| crystal | space group | case | functional | surface energy [J/m2] |
|---|---|---|---|---|
| Ta6CN2 | P-31m | (21-31) surface | r2SCAN | 3.00 |
| Ca3O2(OH)2 | R-3m | (0001) surface | r2SCAN+rVV10 | 0.28 |
| (1 0 0) antifluorite K2PtCl6 surface | Fm-3m | - | r2SCAN+rVV10 | 0.31 |
| (1 1 0) LaLuAg2 surface | Fm-3m | - | r2SCAN | 0.93 |
| BaAu | Pnma | (001) surface | PBE | 0.39 |
| (0 0 1) NbRh surface | Pmma | - | r2SCAN+rVV10 | 2.38 |
| Zr5Ga4 | P63/mcm | (21-31) surface | r2SCAN | 1.80 |
| K2HfI6 | P-3 | (0001) surface | rev-vdW-DF2 | 0.09 |
| (0 0 1) tetragonal Mo2B surface | - | - | r2SCAN+rVV10 | 3.40 |
| (0001) Ca2Pd3Ga surface | R-3m | - | r2SCAN | 1.14 |
| LiMgTa4O12 | Cmmm | (010) surface | r2SCAN | 0.90 |
| (0 0 1) CdGa4Te8 surface | P-42m | - | r2SCAN | 0.04 |
| (10-17) Ba2CuO2Br surface | R-3m | - | r2SCAN+rVV10 | 0.55 |
| (1 0 0) ZrIr2Zn surface | Fm-3m | - | r2SCAN | 2.46 |
| (11-20) RaCuP surface | P6_3/mmc | - | r2SCAN+rVV10 | 0.77 |
| Ba2Ni2Ga3Ge | Cm | (20-1) surface, no spin | r2SCAN | 0.88 |